Computed values

According to r2SCAN+rVV10, Np1 Rb2 S6 Tb2 in C2/m, No. 12 (remark: 4f levels left out) has a calculated E_gap of 1.5 eV. According to DFT-r2SCAN, ordered Sc2Sn0.5Ge0.5N in P-6m2, No. 187 has a calculated E_gap of 0.0 eV. According to DFT-r2SCAN, Cs1 I1 O8 Se2 in C2/m, No. 12 has a calculated E_gap of 2.6 eV. At the DFT-r2SCAN level, Cu5 Rh1 Zn6 in Cmmm, No. 65 shows a calculated E_gap of 0.0 eV.